Calculated properties

1. CaPtAl3 [Pnma]: DFT-r2SCAN wavelength of the dip in reflectivity 440 nm, reflectance at the dip 47 %
2. Sr2MgIr [R3m]: r²SCAN+rVV10 wavelength of the dip in reflectivity 510 nm, reflectance at the dip 42 %
3. Mn2AsO6 [P42/mnm]: r²SCAN+U wavelength of the dip in reflectivity 600 nm, reflectance at the dip 14 %
4. RhCuAl2 [P4/mmm]: DFT-r2SCAN wavelength of the dip in reflectivity 510 nm, reflectance at the dip 32 %
5. HfCoRuIn [F-43m]: DFT-r2SCAN wavelength of the dip in reflectivity 470 nm, reflectance at the dip 37 %
6. Ti4ZnGaC2 [P-6m2]: DFT-r2SCAN wavelength of the dip in reflectivity 660 nm, reflectance at the dip 41 %
7. Y3Ru2Ir [P4/mmm]: DFT-r2SCAN wavelength of the dip in reflectivity 410 nm, reflectance at the dip 36 %
8. Y3Pd2Al4 [C2/m]: DFT-r2SCAN wavelength of the dip in reflectivity 410 nm, reflectance at the dip 40 %
9. CaAgZnGe2 [I-4m2]: DFT-r2SCAN wavelength of the dip in reflectivity 600 nm, reflectance at the dip 43 %
10. SrMgZnSn2 [I-4m2]: DFT-r2SCAN wavelength of the dip in reflectivity 400 nm, reflectance at the dip 53 %
11. Hf4RuRh3 [P4/mmm]: DFT-r2SCAN wavelength of the dip in reflectivity 500 nm, reflectance at the dip 34 %
12. TiRh [Cmcm]: DFT-r2SCAN wavelength of the dip in reflectivity 520 nm, reflectance at the dip 49 %
13. ordered Au2In0.5Ga0.5Sn [Imma]: DFT-r2SCAN wavelength of the dip in reflectivity 690 nm, reflectance at the dip 80 %
14. BaPdP [P213]: DFT-r2SCAN wavelength of the dip in reflectivity 480 nm, reflectance at the dip 33 %
15. Sr2Pd4ZnAs3 [P-4m2]: DFT-r2SCAN wavelength of the dip in reflectivity 410 nm, reflectance at the dip 28 %
16. LaPtGa2Al4 [P4/mmm]: DFT-r2SCAN wavelength of the dip in reflectivity 460 nm, reflectance at the dip 50 %